DFT results

* CoSi [P213], interstitial S, under 1 bar each of H2S and H2, if no compound forms: RPBE on rescaled r²SCAN geometries (remark: not checked against measurements; the small cell strains the interstitial, raising its energy) base-10 logarithm of the solid solubility of sulfur at 100 °C in atoms per matrix atom -92.7, base-10 logarithm of the solid solubility of sulfur at 400 °C in atoms per matrix atom -52.6, base-10 logarithm of the solid solubility of sulfur at 800 °C in atoms per matrix atom -33.9
* Al-on-Ni substitution at the coincidence heterointerface of Pnma NiSi(010) and bilayer graphene (BLG), one solute atom per 1.13 nm², matched at 4:21 surface cells, rotated by 12.6°, graphene strained by 2.4% and 1%: r²SCAN+rVV10 (remark: not checked against measurements; an idealized interface, with no sites tried inside the graphene) free-surface segregation energy from a substitutional site in bulk NiSi (negative if bound) (solute on the graphene fracture surface) 0.78 eV
* Q³ α-cristobalite SiO2(101) surface (4.9 SiOH nm⁻²), band of the symmetric C-H stretch of CH3 bonded to N (5 modes per cell) at the reacting site after the step La-O-H* + Hf(NMe2)4 → La-O-Hf(NMe2)3* + HNMe2 (earlier: LaCp3 binds at O-H and loses Cp as CpH, then H2O replaces the grafted group's Cp with OH, releasing CpH (twice)), 1.6 nm² cell: rev-vdW-DF2 (remark: not checked against measurements; other bonds also changed, which the equation doesn't show; the product may have lower forms) surface-normal component of the infrared intensity per cell 97 km/mol
* hexagonal tantalum nitride [P-62m, no. 189], diffusion of interstitial O, on the way O takes a site of N and pushes that atom out, in the fastest direction, within the (001) plane, under 1 bar of O2, as if the solution stayed dilute and no compound formed: PBEsol + harmonic transition-state theory on rescaled r²SCAN geometries and vibrations (remark: not checked against measurements; a lower path may have been missed; beyond the dilute limit, so only a formal value) base-10 logarithm of the permeability in atoms per meter per second at 100 °C -16.6, base-10 logarithm of the permeability in atoms per meter per second at 400 °C -0.9, base-10 logarithm of the permeability in atoms per meter per second at 800 °C 6.4
* cubic Y2O3 [Ia-3], Fe migration by the vacancy mechanism, path: the lowest for long-range travel, on Y's site, paired with a vacancy of Y, charge -3: r2SCAN meta-GGA (remark: not checked against measurements) E_mig 2.30 eV
* beta-Ga2O3 [C2/m], Cr on Ga's site, octahedral Ga site, charge +1, 2 unpaired electrons, no free-carrier scattering, 1e20 defects/cm³: PBEsol (partly with r²SCAN force constants) + T-matrix and Boltzmann transport (remark: the same calculation in r2SCAN missed its lab check on dopants that give free carriers; leaves out scattering by the defect's spin or reorientation; the change in the bonds probably reaches beyond the atoms calculated; sensitive to a small gap between the defect's levels) average mass-only phonon-defect scattering rate at 1.5 THz 0.031 ns⁻¹, average mass-only phonon-defect scattering rate at 2 THz 0.12 ns⁻¹, average mass-only phonon-defect scattering rate at 3 THz 0.51 ns⁻¹, average mass-only phonon-defect scattering rate at 4 THz 4.1 ns⁻¹, average mass-only phonon-defect scattering rate at 6 THz 6.1 ns⁻¹
* aqueous Mo-O scission with HF2⁻ as the etching species (MoO2(OH)-OMoO2OH cluster for MoO3), 3 further explicit waters, etchant at 1 mol/L, a path on which the metal first binds the new group: PBE0-D3(BJ)/SMD//B3LYP-D4 (remark: this method missed its lab check; includes the metal's uptake of water; the metal may hold too few waters; forms with a further bridge, which can be much lower, were left out) ΔG(separated reactants → product complex) at 25 °C -27.6 kJ mol⁻¹
* zinc oxide, O-site S (S_O), net spin 0 μB at charge +2 and 1 μB at charge +1: HSE06 hybrid DFT (remark: one charge is never the lowest (negative U); one vibration describes it poorly; such barriers missed their lab check, and real ones can be far lower) classical barrier to hole trapping by the defect in charge state +1, from configuration-coordinate curves 1.06 eV